Simulation summary

orthorhombic lithium metagallate (space group #33) | MS2 | shear modulus (isotropic average) 48.1 GPa | isotropic Young's modulus 124 GPa | effective isotropic Poisson ratio 0.287 | elastic constant C11 179 GPa | elastic constant C12 74.4 GPa | elastic constant C13 59.4 GPa